{"compound": "am-InGaZnO4", "system": "Ga atom (with a share of the trapped electrons; neighbours O at 1.85, 1.93 and 1.97 Å; nearest metal Zn at 2.42 Å; 1.53 Å from the defect) at an O vacancy (charge 0; the missing O was bonded to 1 Ga and 3 Zn; nearest metals Ga at 1.5 Å, Zn at 1.5 Å, Zn at 2.6 Å, Zn at 2.7 Å and Ga at 3.6 Å)", "method": "HSE06 on r2SCAN geometries", "remark": "such values missed their lab check; a learned potential made the glass", "quadrupole coupling C_Q of ⁷¹Ga [MHz]": -31.5, "field-gradient asymmetry η": 0.52}
{"compound": "amorphous In-Ga-Zn oxide (In:Ga:Zn = 1:3:2)", "system": "Ga atom (bonded to 4 O; 3.37 Å from the defect) at an O vacancy holding one H (charge -1; as H on metal; the missing O was bonded to 1 In, 1 Ga and 2 Zn; nearest metals Ga at 1.5 Å, Zn at 1.9 Å, Zn at 2.6 Å, In at 2.7 Å and Ga at 3.6 Å)", "method": "HSE06 on r2SCAN geometries", "remark": "such values missed their lab check; a learned potential made the glass; it may ionize in a larger cell; metals trap two of the electrons, and in HSE06 such forms are almost never as stable as charge +1", "quadrupole coupling C_Q of ⁷¹Ga [MHz]": 20.1}
{"compound": "am-Ga2O3", "system": "Ga atom (neighbours O at 1.89, 1.92 and 1.97 Å; H at 1.55 Å; nearest metal Ga at 3.12 Å; 1.55 Å from the defect) at interstitial H (charge -1; as H on metal; nearest metals Ga at 1.6 Å, Ga at 2.4 Å, Ga at 2.6 Å, Ga at 2.9 Å and Ga at 2.9 Å)", "method": "DFT (r2SCAN)", "remark": "such values missed their lab check; a learned potential made the glass; the structure isn't a minimum in HSE06; usually not the lowest form at this charge; the sign means little, as η is near 1", "quadrupole coupling C_Q of ⁷¹Ga [MHz]": 17.2, "field-gradient asymmetry η": 0.92}
{"compound": "amorphous gallium zinc oxide with an atomic Ga:Zn ratio of 5:1", "system": "Ga atom (bonded to 4 O; to 5 O without the defect; 2.64 Å from the defect) at an O vacancy holding two H (charge +2; as one H on metal and a hydroxyl; the missing O was bonded to 2 Ga and 2 Zn; nearest metals Ga at 1.8 Å, Zn at 2.2 Å, Ga at 2.3 Å, Zn at 2.5 Å and Ga at 3.2 Å)", "method": "DFT (r2SCAN)", "remark": "such values missed their lab check; a learned potential made the glass", "quadrupole coupling C_Q of ⁷¹Ga [MHz]": 23.4, "field-gradient asymmetry η": 0.80}
{"compound": "amorphous indium gallium oxide with an atomic In:Ga ratio of 1:2", "system": "Ga atom (bonded to 4 O; to 5 O without the defect; 2.16 Å from the defect) at an O vacancy holding two H (charge +2; as one H on metal and a hydroxyl; the missing O was bonded to 1 In and 2 Ga; nearest metals Ga at 1.8 Å, In at 2.1 Å, Ga at 2.2 Å, In at 3.3 Å and Ga at 3.6 Å)", "method": "DFT (r2SCAN)", "remark": "such values missed their lab check; a learned potential made the glass; the structure isn't a minimum in HSE06", "quadrupole coupling C_Q of ⁷¹Ga [MHz]": -23.4, "field-gradient asymmetry η": 0.71}
{"compound": "amorphous In-Ga-Zn oxide (In:Ga:Zn = 1:1:4)", "system": "Ga atom (bonded to 4 O at 1.81 to 1.91 Å), defect-free, quenched sample 2", "method": "LAK on r2SCAN geometries", "remark": "such values missed their lab check; a learned potential made the glass", "quadrupole coupling C_Q of ⁷¹Ga [MHz]": 12.1}
{"compound": "a-InGaZnO (In:Ga:Zn = 1:2:1)", "system": "Ga atom (bonded to 4 O; 2.90 Å from the defect) at interstitial H (charge +1; as a hydroxyl; nearest metals In at 2.7 Å, Ga at 2.9 Å, In at 2.9 Å, Ga at 3.2 Å and Ga at 3.3 Å)", "method": "LAK on r2SCAN geometries", "remark": "such values missed their lab check; a learned potential made the glass; includes a lasting rearrangement of the glass; the sign means little, as η is near 1", "quadrupole coupling C_Q of ⁷¹Ga [MHz]": 8.7}
{"compound": "a-InGaZnO (In:Ga:Zn = 5:1:6)", "system": "Ga atom (bonded to 4 O; 2.68 Å from the defect) at interstitial H (charge -1; as a hydroxyl; nearest metals Zn at 2.4 Å, Zn at 2.5 Å, Zn at 2.5 Å, Ga at 2.7 Å and In at 2.8 Å)", "method": "HSE06 on r2SCAN geometries", "remark": "such values missed their lab check; a learned potential made the glass; it may ionize in a larger cell; metals trap two of the electrons, and in HSE06 such forms are almost never as stable as charge +1; includes a lasting rearrangement of the glass", "quadrupole coupling C_Q of ⁷¹Ga [MHz]": 19.5}
{"compound": "a-InGaZnO (In:Ga:Zn = 2:2:1)", "system": "Ga atom (bonded to 4 O at 1.83 to 1.92 Å), defect-free, quenched sample 3", "method": "LAK on r2SCAN geometries", "remark": "such values missed their lab check; a learned potential made the glass", "quadrupole coupling C_Q of ⁷¹Ga [MHz]": 22.9}
{"compound": "amorphous gallium zinc oxide with an atomic Ga:Zn ratio of 1:1", "system": "Ga atom (bonded to 4 O; 3.90 Å from the defect) at an O vacancy (charge +2; the missing O was bonded to 2 Ga and 1 Zn; nearest metals Zn at 2.7 Å, Ga at 2.7 Å, Ga at 3.1 Å, Zn at 3.7 Å and Ga at 3.8 Å)", "method": "DFT (r2SCAN)", "remark": "such values missed their lab check; a learned potential made the glass", "quadrupole coupling C_Q of ⁷¹Ga [MHz]": 9.8, "field-gradient asymmetry η": 0.74}
{"compound": "amorphous In-Ga-Zn oxide (In:Ga:Zn = 3:2:1)", "system": "Ga atom (bonded to 4 O; 2.88 Å from the defect) at an O vacancy holding two H (charge +2; as one H on metal and a hydroxyl; the missing O was bonded to 2 In and 1 Zn; nearest metals In at 1.9 Å, Zn at 2.3 Å, In at 2.6 Å, Ga at 2.9 Å and Ga at 3.3 Å)", "method": "HSE06 on r2SCAN geometries", "remark": "such values missed their lab check; a learned potential made the glass", "quadrupole coupling C_Q of ⁷¹Ga [MHz]": -14.8}
{"compound": "a-InGaZnO (In:Ga:Zn = 1:3:6)", "system": "Ga atom (bonded to 4 O; 3.58 Å from the defect) at interstitial H (charge -1; as a hydroxyl; nearest metals Zn at 2.5 Å, Ga at 2.5 Å, In at 2.6 Å, Zn at 2.6 Å and Zn at 2.9 Å)", "method": "HSE06 on r2SCAN geometries", "remark": "such values missed their lab check; a learned potential made the glass; metals trap two of the electrons, and in HSE06 such forms are almost never as stable as charge +1; includes a lasting rearrangement of the glass", "quadrupole coupling C_Q of ⁷¹Ga [MHz]": -12.1}
{"compound": "a-InGaZnO (In:Ga:Zn = 4:2:3)", "system": "Ga atom (neighbours O at 1.81, 1.81 and 1.97 Å; H at 1.58 Å; nearest metal In at 2.91 Å; 1.58 Å from the defect) at an O vacancy holding one H (charge +1; as H on metal; the missing O was bonded to 1 In, 1 Ga and 1 Zn; nearest metals Ga at 2.0 Å, Zn at 2.0 Å, In at 2.2 Å, In at 3.2 Å and In at 3.3 Å)", "method": "HSE06 on r2SCAN geometries", "remark": "such values missed their lab check; a learned potential made the glass; includes a lasting rearrangement of the glass", "quadrupole coupling C_Q of ⁷¹Ga [MHz]": 28.0, "field-gradient asymmetry η": 0.48}
{"compound": "amorphous In-Ga oxide (In:Ga = 3:1)", "system": "Ga atom (bonded to 5 O; 3.42 Å from the defect) at interstitial H (charge -1; as H on metal; nearest metals Ga at 1.5 Å, In at 2.3 Å, In at 2.5 Å, In at 3.3 Å and Ga at 3.4 Å)", "method": "LAK on r2SCAN geometries", "remark": "such values missed their lab check; a learned potential made the glass; usually not the lowest form at this charge; includes a lasting rearrangement of the glass", "quadrupole coupling C_Q of ⁷¹Ga [MHz]": 15.0}
{"compound": "a-InGaZnO (In:Ga:Zn = 2:1:3)", "system": "Ga atom (bonded to 4 O at 1.85 to 1.86 Å), defect-free, quenched sample 1", "method": "LAK on r2SCAN geometries", "remark": "such values missed their lab check; a learned potential made the glass", "quadrupole coupling C_Q of ⁷¹Ga [MHz]": -5.5}